Calculated properties

CsGaAlAsTe2 in P2221; HSE06+D3; total magnetic moment per atom 0.00 μB/atom
Mn3Fe2GeSi2 in Cmcm; r2SCAN meta-GGA; total magnetic moment per atom 1.67 μB/atom
Aurivillius-phase BaBi4Ti4O15 in Cmc21; r2SCAN meta-GGA; total magnetic moment per atom 0.00 μB/atom
LiSr2Zn2GaN4 in P21/m; r2SCAN meta-GGA; total magnetic moment per atom 0.00 μB/atom
ScZr3C2 in P2/m; r2SCAN meta-GGA; total magnetic moment per atom 0.00 μB/atom
La2UO3Te2 in P4/nmm; r2SCAN meta-GGA (remark: the magnetic order is undecided); total magnetic moment per atom 0.25 μB/atom
In7GaP8 in F-43m; r2SCAN+rVV10; total magnetic moment per atom 0.00 μB/atom
Ba3AgWO6F in P21; r2SCAN meta-GGA; total magnetic moment per atom 0.00 μB/atom
Ta2CN in I41/amd; r2SCAN meta-GGA; total magnetic moment per atom 0.00 μB/atom
ZrTa2C3 in P-3m1; r2SCAN meta-GGA; total magnetic moment per atom 0.00 μB/atom
Au2GaGe3As in Fmm2; r2SCAN meta-GGA; total magnetic moment per atom 0.00 μB/atom
W2As3 in C2/m; r2SCAN meta-GGA; total magnetic moment per atom 0.00 μB/atom
In19P15Te6 in P31m; r2SCAN+rVV10; total magnetic moment per atom 0.00 μB/atom
LaO(NO3) in P-62c; r2SCAN meta-GGA; total magnetic moment per atom 0.00 μB/atom
Ti3Al2N2 in R-3m; r2SCAN+rVV10; total magnetic moment per atom 0.00 μB/atom
Rh in P-62m; r2SCAN meta-GGA; total magnetic moment per atom 0.00 μB/atom
TaNi2 in I4/mmm; DFT (PBEsol); total magnetic moment per atom 0.00 μB/atom
CuMg2O3 in P21/c; r2SCAN+U+rVV10 (remark: the magnetic order is undecided); total magnetic moment per atom 0.17 μB/atom
LiNiBi in Pnma; r2SCAN+rVV10; total magnetic moment per atom 0.00 μB/atom
Y3NiPd in R-3; r2SCAN meta-GGA; total magnetic moment per atom 0.03 μB/atom
Sn2Nb2O7 in Cc; SCAN; total magnetic moment per atom 0.00 μB/atom
InAsS4 in I-4; r2SCAN+rVV10; total magnetic moment per atom 0.00 μB/atom
Tm2TeO6 in P321; r2SCAN meta-GGA (remark: 4f moments left out); total magnetic moment per atom 0.00 μB/atom
Cs2AgSbTe4 in Fddd; r2SCAN+rVV10; total magnetic moment per atom 0.00 μB/atom